Computed values

With r2SCAN+rVV10, we obtain for Cd2 Cu2 Se5 Sn1 in C2, monoclinic (NSP calculation) a ρ_calc of 5.75 g/cm3, a cohesive energy of 3.27 eV per atom and a N(EF) of 0.004 per eV per atom. With r2SCAN, we obtain for Al1 In2 O4 in R-3m, rhombohedral an enthalpy of formation of -2.2 eV per atom. With r2SCAN+rVV10, we obtain for GeWTe3 in P-1 a mean atomic volume of 28 Å³ per atom. With r2SCAN+rVV10, we obtain for Rh1 S4 V1 in P21/c, monoclinic a ρ_calc of 4.47 g/cm3, an energy above the convex hull of competing phases of 114 meV per atom, a cohesive energy of 4.57 eV per atom and a N(EF) of 0.15 per eV per atom. With r2SCAN+rVV10, we obtain for PtSc2S4 in P21/c a calculated minimum vertical gap between the valence and conduction bands of 1.42 eV. With r2SCAN, we obtain for B1 Ir5 Ni1 Sc1 Sn1 in Imm2, orthorhombic a shear modulus μ of 113 GPa and a modulus of elasticity of 296 GPa. Calculations on Ti8N in Fm-3m with r2SCAN yield a shear modulus μ of 57 GPa and a modulus of elasticity of 148 GPa. With r2SCAN+rVV10, we obtain for S5 Ta1 Y2 in P-3, trigonal a mean atomic volume of 23 Å³ per atom. Calculations on Co4 Ge3 Mg3 in P4/mmm, tetragonal with r2SCAN yield an enthalpy of formation of 0.0 eV per atom. With r2SCAN+rVV10, we obtain for As4 Ge3 Mg1 Ni1 in P-1, triclinic a mean atomic volume of 21 Å³ per atom. Calculations on Mn1 Se3 Zr1 in I41/amd, tetragonal with r2SCAN+rVV10 yield an enthalpy of formation of -1.3 eV per atom. Calculations on Bi1 Ir1 O6 Sc1 in P-31c, trigonal with r2SCAN+rVV10 yield a ρ_calc of 7.75 g/cm3, an energy above the convex hull of competing phases of 52 meV per atom and a cohesive energy of 5.27 eV per atom. With r2SCAN, we obtain for FeCo2Ga4 in R-3m (remark: the magnetic order is undecided) a total magnetic moment per atom of 0.0 μB per atom. With r2SCAN, we obtain for Sn1 Zn2 Zr2 in Cmmm, orthorhombic a mean atomic volume of 19 Å³ per atom. Calculations on La1 Ni1 S5 Y1 in P-1, triclinic with r2SCAN+rVV10 yield a mean atomic volume of 20 Å³ per atom. Calculations on the Fe6 Ga1 Mn1(11-20) surface in P-6m2, hexagonal with r2SCAN yield a surface energy γ of 2.0 J/m2.